Simulation summary

gaseous RhCp(NH3)⁺, doublet, cation of: ammine(cyclopentadienyl)rhodium | ωB97X-D3(BJ) | zero point energy (ZPE): 3.365 eV
gaseous Hf(NMe2)3(OMe)⁺, doublet, cation of: tris(dimethylamido)(methoxo)hafnium | ωB97X-D3(BJ) | zero point energy (ZPE): 7.808 eV
gaseous NiCl2⁻, doublet, anion of: nickel dichloride | ωB97X-D3(BJ) | zero point energy (ZPE): 0.055 eV
gaseous AsH2(NHMe), name: (methylamino)arsine | ωB97X-D3(BJ) | zero point energy (ZPE): 1.932 eV
gaseous MnBr(CO)2⁺, sextet, cation of: bromodicarbonylmanganese | ωB97X-D3(BJ) | zero point energy (ZPE): 0.408 eV | lowest harmonic vibrational frequency: 29 cm⁻¹ | maximum harmonic wavenumber ν̃_max: 2354 cm⁻¹
gaseous GaMe2(NC4H8)⁺, doublet, cation of: dimethyl(pyrrolidino)gallium | ωB97X-D3(BJ) | zero point energy (ZPE): 5.196 eV
gaseous BMe2(OH2)⁻, singlet, in loosely held pieces, anion of: aquadimethylboron | ωB97X-D3(BJ) | zero point energy (ZPE): 2.600 eV
gaseous PdH⁺, singlet, cation of: palladium monohydride | ωB97X-D3(BJ) | zero point energy (ZPE): 0.149 eV | harmonic vibrational frequency: 2402 cm⁻¹
gaseous SiH2(NEt2)2⁺, doublet, cation of: bis(diethylamino)silane (BDEAS) | ωB97X-D3(BJ) | zero point energy (ZPE): 8.143 eV
gaseous i-C3F7, name: heptafluoroisopropyl radical | ωB97X-D3(BJ) | zero point energy (ZPE): 1.008 eV
gaseous NHMe⁺, singlet, rearranged, cation of: methylaminyl radical | ωB97X-D3(BJ) | zero point energy (ZPE): 1.484 eV | lowest harmonic vibrational frequency: 948 cm⁻¹ | maximum harmonic wavenumber ν̃_max: 3597 cm⁻¹
gaseous SnCl3Br⁺, doublet, cation of: bromotrichlorotin | ωB97X-D3(BJ) | zero point energy (ZPE): 0.124 eV | lowest harmonic vibrational frequency: 67 cm⁻¹ | maximum harmonic wavenumber ν̃_max: 472 cm⁻¹
gaseous SCl⁺, triplet, cation of: sulfur monochloride | ωB97X-D3(BJ) | zero point energy (ZPE): 0.045 eV | harmonic vibrational frequency: 734 cm⁻¹
gaseous RhMeCl, name: chloro(methyl)rhodium | ωB97X-D3(BJ) | zero point energy (ZPE): 0.996 eV | lowest harmonic vibrational frequency: 98 cm⁻¹ | maximum harmonic wavenumber ν̃_max: 3156 cm⁻¹
gaseous GeH2MeCl, name: chloro(methyl)germane | ωB97X-D3(BJ) | zero point energy (ZPE): 1.480 eV | lowest harmonic vibrational frequency: 138 cm⁻¹ | maximum harmonic wavenumber ν̃_max: 3176 cm⁻¹
gaseous HfCl3(OiPr)⁺, doublet, cation of: trichloro(isopropoxo)hafnium | ωB97X-D3(BJ) | zero point energy (ZPE): 2.692 eV
gaseous SiH2(NiPr2)⁻, singlet, anion of: (diisopropylamido)dihydridosilicon | ωB97X-D3(BJ) | zero point energy (ZPE): 5.702 eV
gaseous WFCl2, name: dichlorofluorotungsten | ωB97X-D3(BJ) | zero point energy (ZPE): 0.115 eV
gaseous EtCpH⁺, doublet, cation of: 1-ethylcyclopentadiene | ωB97X-D3(BJ) | zero point energy (ZPE): 4.074 eV
gaseous Se(OH)⁺, triplet, cation of: hydroxoselenium | ωB97X-D3(BJ) | zero point energy (ZPE): 0.337 eV
gaseous SiHFCl2⁺, doublet, cation of: dichlorofluorosilane | ωB97X-D3(BJ) | zero point energy (ZPE): 0.406 eV | lowest harmonic vibrational frequency: 194 cm⁻¹ | maximum harmonic wavenumber ν̃_max: 2407 cm⁻¹
gaseous SiH3(OiPr)⁺, doublet, cation of: isopropoxysilane | ωB97X-D3(BJ) | zero point energy (ZPE): 3.307 eV
gaseous LaH2(NH2), name: amidodihydridolanthanum | ωB97X-D3(BJ) | zero point energy (ZPE): 0.877 eV | lowest harmonic vibrational frequency: 162 cm⁻¹ | maximum harmonic wavenumber ν̃_max: 3608 cm⁻¹
gaseous SiCl3(O2CH)⁺, doublet, cation of: trichloro(formato)silane | ωB97X-D3(BJ) | zero point energy (ZPE): 0.823 eV | lowest harmonic vibrational frequency: 43 cm⁻¹ | maximum harmonic wavenumber ν̃_max: 3092 cm⁻¹
gaseous NbF, name: niobium monofluoride | ωB97X-D3(BJ) | zero point energy (ZPE): 0.040 eV | harmonic vibrational frequency: 648 cm⁻¹
gaseous SeMe(CF3), name: methyl(trifluoromethyl)selenium | ωB97X-D3(BJ) | zero point energy (ZPE): 1.424 eV
gaseous FeF(CO)3⁺, quintet, cation of: tricarbonylfluoroiron | ωB97X-D3(BJ) | zero point energy (ZPE): 0.646 eV | lowest harmonic vibrational frequency: 36 cm⁻¹ | maximum harmonic wavenumber ν̃_max: 2347 cm⁻¹
gaseous HiPr-amd, name: N,N'-diisopropylacetamidine | ωB97X-D3(BJ) | zero point energy (ZPE): 6.983 eV
gaseous NH2I⁺, doublet, cation of: iodoamine | ωB97X-D3(BJ) | zero point energy (ZPE): 0.675 eV
gaseous CoF2, name: cobalt difluoride | ωB97X-D3(BJ) | zero point energy (ZPE): 0.104 eV
gaseous Si2⁻, doublet, anion of: disilicon | ωB97X-D3(BJ) | zero point energy (ZPE): 0.038 eV | harmonic vibrational frequency: 616 cm⁻¹
gaseous VO(OMe)3⁺, doublet, cation of: trimethoxooxovanadium | ωB97X-D3(BJ) | zero point energy (ZPE): 3.476 eV